Within PBEsol+DMFT, 1T-NbSe2 (P-3m1) is found to have a largest lasting magnetic moment of any d shell in the paramagnetic regime of 0.168 μ_B, a largest instantaneous d-shell magnetic moment of 1.707 μ_B and a mass enhancement factor of 1.125.

The Pt_Cu defect in dicalcium cuprate (Immm) (doped with 20% platinum) was studied in vdW-DF-C09 (remark: doubtful: the average over energy may be far from the value at the Fermi level itself, and can even change the other way), where its density of states N(E) averaged over approximately E_F ± 0.4 eV equals 0.128 states/eV per atom.

RhAsS (P2₁3) was studied in HLE17, where its onset energy of strong light absorption (abs. coeff. 10/μm) equals 1.607 eV, its reflectivity at 589 nm equals 53.79 %, its index of refraction at 589 nm equals 4.820, its extinction coefficient k at 589 nm equals 2.802, its index of refraction at 193 nm equals 1.185 and its extinction coefficient k at 193 nm equals 2.125.

Within LDA, Ga₂Ca₃O₆ (I4/mmm) (remark: doubtful: it includes the strain energy of another functional's geometry) is found to have a formation energy per atom of -2.8 eV per atom.

Within HSEsol+SOC, ZnAgHf (P6̄m2) is found to have a density of states N(E) averaged over approximately E_F ± 0.2 eV of 0.452 states/eV per atom and a mean Fermi velocity ⟨v_F⟩ of 5.804 10⁵ m/s.

Within optB86b-vdW, Ir₃Ru (R3̄m) is found to have a density of states N(E) averaged over approximately E_F ± 0.2 eV of 0.930 states/eV per atom and a mean Fermi velocity ⟨v_F⟩ of 6.423 10⁵ m/s.

Within LDA, the S_As defect (site 1 of 2) in Al₇InP₆As₂ (Cm) (1 out of 4) is found to have a computed maximum gap around the Fermi energy of 1.087 eV and a computed energy gap between occupied and unoccupied states of 0.000 eV.

Within HISS, a (112̄0)-oriented surface of CaSrNCl (R3m) (11.2 Å slab) is found to have an EA of 1.2 eV.

Within PBEsol, the V_Cs⁰ defect in Sn₂BaCs₂Te₄ (C2/m) (27-atom supercell, referenced to the pure elements) is found to have an energy of formation of 2.5 eV.

Within r²SCAN, a (101)-oriented surface of tetragonal tungsten(VI) oxide (P4/ncc) (6.6 Å slab) is found to have a computed E_g^dir of 2.675 eV. In the lab, bulk WO3 (P21/c) shows a smallest direct gap of 3.5 eV (direct optical gap, photoelectrochemical).

Within GW (G0W0@r2SCAN), a two-dimensional structure of ordered InTe₀.₅Se₀.₅ (P6₃mc) (layer number N = 1) is found to have a computed E_g^dir of 2.571 eV.

Within optB86b-vdW, the Hg_Zn defect (next to 1 Rh, 9 Ti and 4 Zn) in Zn₂RhTi₃ (P4mm) (1 out of 8) is found to have a density of states N(E) averaged over approximately E_F ± 0.4 eV of 0.840 states/eV per atom.

Within r²SCAN, a (101̄0)-oriented surface of AlNiGd (P6̄2m) (5.9 Å slab) is found to have a net magnetization of 2.5 μB per atom.

A (001)-oriented surface of SnNb (Cmcm) (4.4 Å slab) was studied in PBEsol, where its WF equals 4.2 eV.

The Gd_La defect in Al₃CuPd₂La₃ (P31m) (1 out of 9) was studied in SevenNet-0 (machine-learned potential), where its substitution energy equals -0.1 eV.

The (100) surface of In2TiO3 (Pnma) (12.0 Å film) was studied in PBEsol, where its EA equals 3.6 eV.